First-principles data

BeGaBO4 (R3), (11-20) surface by DFT (r2SCAN) -> surface energy 1.30 J m⁻²
Cd1 Ge1 Li3 P3 (Cc) by DFT (r2SCAN) -> volume 18.5 Å³/atom
Mg1 N3 Zr2 (I4/mmm) by DFT (r2SCAN) -> elastic shear modulus 166 GPa, modulus of elasticity in tension 403 GPa
Bi1 Na1 Te2 (R3̄m) by hybrid DFT (HSE06) -> computed energy band gap 1.59 eV
Hf1 Mg4 N4 (P1̄) by r²SCAN, without spin-orbit coupling, over all directions -> electron effective mass 0.35 mₑ
CdI2-type germanium(IV) sulfide, carriers: electrons by a model fitted to full electron-phonon transport (PBEsol, on bands fitted to HSE06's) -> maximum n-type power factor 15 μW/(cm K²)
F6 Ga1 N1 O1 Zn1 (P3) by HSE06+D3 -> enthalpy of formation -1.97 eV per atom
titanium monoxide (TiO) (P6₃/mmc) by Meep, on r²SCAN+U with the gap of HSE06 -> wire-grid polarizer extinction ratio at 365 nm 22.3 dB, optical transmission through the wire-grid polarizer (WGP) at 365 nm 65 %
Pt1 Si3 Th1(100) surface (I4mm) by DFT (r2SCAN) -> surface energy 1.10 J m⁻²
Pt2 Sc2 Sn1 Te1 (I4̄2d) by DFT (r2SCAN) -> net magnetization 0.00 μB per atom
Ba1 Hg2 S5 Zn2 (P222₁) by hybrid DFT (HSE06) -> computed energy band gap 2.02 eV
Al2 N1 Si1 Zr5 (Cc) by DFT (r2SCAN) -> r2SCAN resistivity of a square wire of width 8 nm at room temperature, including any spin-orbit correction 144.6 uOhm cm, Drude momentum relaxation time of electrons at room temperature in r2SCAN, with any spin-orbit coupling correction included 4.6 fs, ρph(77 K) from Ziman's formula (r2SCAN, with any SOC correction) 42.15 uOhm cm, plasma frequency (r2SCAN, with any SOC correction) 2.26 eV, r2SCAN phonon-limited temperature coefficient of resistivity α at room temperature with any correction for spin-orbit coupling 0.351 % per K, maximum-to-minimum directional resistivity ratio from r2SCAN with any spin-orbit coupling correction 2.33